Computed values

## Ag4 Zn5(100) [I4/mmm, tetragonal], 16.5 Å thin film
r2SCAN+SOC results
remark: doubtful: it includes the strain energy of another functional's geometry
surface energy: 1.10 J/m²

## Au4 Nb1(0001) [R3̄m, rhombohedral], 11.9 Å thin film
LDA results
remark: doubtful: it includes the strain energy of another functional's geometry
surface energy: 1.34 J/m²

## SrAl2H2 [P-3m1], (11-20) surface, 9.0 Å film
r²SCAN results
remark: doubtful: it includes the strain energy of another functional's geometry
surface energy: 1.19 J/m²

## Cr1 N5 Ti4(110) [I4/mmm, tetragonal], 8.4 Å thin film
LDA results
remark: not the ground state; doubtful: it includes the strain energy of another functional's geometry
surface energy: 1.47 J/m²

## K1 S2 Sc1(112̄0) [R3̄m, rhombohedral], 7.6 Å thin film
PET-OMAD-S+D3(BJ) (machine-learned potential) results
surface energy: 0.91 J/m²

## CaAuIn [Pnma], (100) surface, 7.3 Å film
WC results
remark: doubtful: it includes the strain energy of another functional's geometry
surface energy: 1.09 J/m²

## fluorite-type PtSn₂(311), 5.8 Å thin film
r2SCAN+rVV10 results
surface energy: 1.00 J/m²

## Cu4 Ga2 Sc1 Zr1(112̄0) [P6̄m2, hexagonal], 4.2 Å thin film
BEEF-vdW results
remark: doubtful: it includes the strain energy of another functional's geometry
surface energy: 1.33 J/m²

## Bi1 Cu1 S3 Sr1(001) [P2₁/m, monoclinic], 8.4 Å thin film
HSE06 results
remark: doubtful: it includes the strain energy of another functional's geometry
surface energy: 0.30 J/m²

## BaAlSnH [P3m1], (11-20) surface, 9.1 Å film
HSE06 results
surface energy: 0.76 J/m²

## Cu1 Pt3 Y2(101̄0) [P6₃/mmc, hexagonal], 14.1 Å thin film
optB88-vdW results
remark: doubtful: it includes the strain energy of another functional's geometry
surface energy: 1.77 J/m²

## Mo5 Nb2 Ta1(100) [I4/mmm, tetragonal], 11.2 Å thin film
r2SCAN+SOC results
surface energy: 2.87 J/m²

## C4 Nb3 W1(112̄0) [R3̄m, rhombohedral], 6.3 Å thin film
HSE12 results
remark: doubtful: it includes the strain energy of another functional's geometry
surface energy: 3.13 J/m²

## CdHg2S3 [Cc], (010) surface, 12.4 Å film
r²SCAN results
surface energy: 0.33 J/m²

## Ga1 Nb1 Zn1(100) [P4/nmm, tetragonal], 3.7 Å thin film
r2SCAN+SOC results
surface energy: 1.88 J/m²

## C1 Sn1 Y2(112̄0) [R3̄m, rhombohedral], 3.6 Å thin film
PET-OMat-S (machine-learned potential) results
surface energy: 0.93 J/m²

## Cu5 Ni4(100) [I4/mmm, tetragonal], 11.2 Å thin film
PBEsol results
surface energy: 2.26 J/m²

## Ir1 P1 Te1(010) [Pca2₁, orthorhombic], 18.2 Å thin film
SCAN+rVV10 results
remark: doubtful: it includes the strain energy of another functional's geometry
surface energy: 1.16 J/m²

## Co2 Ge3 O8(100) [C2/m, monoclinic], 14.3 Å thin film
r2SCAN+rVV10 results
remark: doubtful: it includes the strain energy of another functional's geometry
surface energy: 0.91 J/m²

## Ni5 Si1(101̄0) [P6̄2m, hexagonal], 14.7 Å thin film
PBEsol results
surface energy: 2.75 J/m²

## Au1 Fe2 Rh1(100) [I4/mmm, tetragonal], 5.7 Å thin film
PET-OMat-S (machine-learned potential) results
surface energy: 1.94 J/m²

## Sc2 Zn1 Zr1(110) [P4/mmm, tetragonal], 6.8 Å thin film
optB88-vdW results
remark: doubtful: it includes the strain energy of another functional's geometry
surface energy: 1.41 J/m²

## Cu2 V1(101̄0) [P6/mmm, hexagonal], 7.2 Å thin film
rev-vdW-DF2 results
remark: doubtful: it includes the strain energy of another functional's geometry
surface energy: 2.49 J/m²

## Pd2P [Fm-3m], (111) surface, 9.8 Å film
HSE06 results
remark: doubtful: it includes the strain energy of another functional's geometry
surface energy: 0.60 J/m²

## Al2 Ni1 Ru2(110) [I4mm, tetragonal], 6.2 Å thin film
r²SCAN results
surface energy: 2.13 J/m²

## Cu2 Ge1 S2 Se1(010) [Imm2, orthorhombic], 11.2 Å thin film
SevenNet-0 (machine-learned potential) results
surface energy: 0.27 J/m²

## Ag1 Al1(100) [P4/nmm, tetragonal], 4.3 Å thin film
PBEsol results
surface energy: 1.19 J/m²

## calcium stannate(100) [Pnma, orthorhombic], 5.7 Å thin film
N12 results
remark: doubtful: it includes the strain energy of another functional's geometry
surface energy: 1.09 J/m²

## Co1 Fe3 Pt4(110) [P4/mmm, tetragonal], 9.5 Å thin film
EAM (force field) results
surface energy: 2.65 J/m²

## Ag3 F2 S1(010) [Immm, orthorhombic], 7.3 Å thin film
PBEsol results
surface energy: 0.43 J/m²

## MgFe4Sn6 [I-42m], (001) surface, 9.5 Å film
r2SCAN+rVV10 results
remark: doubtful: it includes the strain energy of another functional's geometry
surface energy: 0.86 J/m²

## manganese tetraboride(010) [Pnnm, orthorhombic], 16.0 Å thin film
mBEEF results
remark: doubtful: it includes the strain energy of another functional's geometry
surface energy: 4.12 J/m²